Computed values

formula & symmetry & system & method & remark & result & measured \\
\hline
ordered Ru$_{2}$ZnSn$_{0.5}$Ge$_{0.5}$ & P4/mmm, #123 & 1 + 1 superlattice & r2SCAN & - & energy of formation -0.04 eV per atom & - \\
NaLiTaNbO6 & R3 & 1 + 1 superlattice & MACE-MPA-0+D3(BJ) (machine-learned potential) & - & bulk modulus 116 GPa & - \\
SnPbSeS & P4/mmm, #123 & - & PBEsol & - & energy of formation -0.49 eV per atom & - \\
NaAgSe & P4/nmm & 1 + 1 superlattice & SevenNet-l3i5 (machine-learned potential) & - & shear modulus (Hill average) 10.20 GPa; Young's modulus (Hill average) 27.90 GPa; Poisson's ratio (Hill average) 0.368; longitudinal speed of sound in a polycrystal 3.189 km/s; transverse speed of sound in a polycrystal 1.459 km/s; elastic Debye temperature 169.1 K & - \\
ordered Ba$_{0.5}$Sr$_{0.5}$Hf$_{0.5}$Zr$_{0.5}$O$_{3}$ & P4mm, #99 & 1 + 1 superlattice & PBE & - & volume 14.7 Å³ per atom & - \\
InTe & - & freestanding sheet, two layers, parallel, Te over Te & HSE06 & - & ionization potential 5.57 eV & - \\
ordered Al$_{0.5}$In$_{0.5}$GaNAs & Pmm2, #25 & 2 + 2 superlattice & PBE & - & volume 18.2 Å³ per atom & - \\
GaIn$_{2}$As$_{2}$Sb & P3m1, #156 & - & PBEsol & - & calculated band gap 0.00 eV & - \\
ordered Zr$_{2}$CSe$_{0.5}$S$_{0.5}$ & P$\bar{3}$m1, #164 & 2 + 2 superlattice & r2SCAN & doubtful: differences from other cells or methods may come from unequal k-meshes, smearings or other settings & mean distance from S to its 6 nearest neighbours 2.698 Å; mean distance from Se to its 6 nearest neighbours 2.788 Å & - \\
CuAu-ordered In$_{0.5}$Ga$_{0.5}$Sb & P$\bar{4}$m2, #115 & 1 + 1 superlattice & r2SCAN & doubtful & elastic Debye temperature 218.2 K & - \\
Sn$_{2}$CuPd & Pmma, #51 & - & PBE & - & volume 20.1 Å³ per atom & - \\
Ni4PtGeSi2 & Pmm2 & 1 + 1 superlattice & PBE & - & density 9.256 g/cm³; mean distance to the nearest neighbour 2.378 Å; lattice constant a 2.823 Å; lattice constant b 6.719 Å; lattice constant c 5.285 Å; mean distance from Ge to its 10 nearest neighbours 2.632 Å & - \\
PbSe & - & freestanding sheet, two layers, parallel, Pb over Se & HSE06 & - & calculated band gap 0.91 eV & - \\
HfHgO$_{3}$ & R$\bar{3}$c, #167 & - & PBEsol & - & volume 12.9 Å³ per atom & - \\
ordered TaAs$_{0.5}$P$_{0.5}$ & Imm2, #44 & - & SevenNet-0 (machine-learned potential) & - & volume 16.9 Å³ per atom & - \\
ordered Sc$_{0.5}$Al$_{0.25}$In$_{0.25}$N & I$\bar{4}$m2, #119 & 1 + 1 superlattice & SevenNet-0+D3(BJ) (machine-learned potential) & - & highest zone-centre vibration of the computed cell 598.5 cm⁻¹ & - \\
cubic antiperovskite PdCu$_{3}$N & - & - & BLYP & - & volume 12.4 Å³ per atom & - \\
NiClBr & - & freestanding sheet, two layers, parallel, Cl over Ni & LDA & doubtful & binding energy of the two layers 0.175 J/m² & - \\
B27 TiSi & - & - & r2SCAN & - & density of states within about 0.4 eV of the Fermi level 0.372 states/eV per atom & - \\
TiSnSe$_{4}$ & I$\bar{4}$, #82 & - & r2SCAN+rVV10 & doubtful: it includes the strain energy of another functional's geometry & energy of formation -0.67 eV per atom & - \\
ordered Ta$_{2}$Mo$_{0.5}$W$_{0.5}$Co & P4/mmm, #123 & 1 + 1 superlattice & PBEsol & - & density of states within about 0.4 eV of the Fermi level 0.703 states/eV per atom; spin polarisation near the Fermi level 23.51 %; largest spin moment on one atom 1.069 μB & - \\
ordered PbSi$_{0.5}$Ge$_{0.5}$C$_{2}$ & P3m1, #156 & 1 + 1 superlattice & PBE & - & mean electron mass 0.07 electron masses & - \\
SnZrSrBaO$_{6}$ & Pmm2, #25 & 2 + 2 superlattice & TPSS & doubtful & mean electron mass 0.41 electron masses & - \\
hexagonal LaBr$_{3}$ & P6$_{3}$/m, #176 & - & PBEsol & - & energy of formation -2.21 eV per atom & formation enthalpy -907.09 kJ/mol (298 K) \\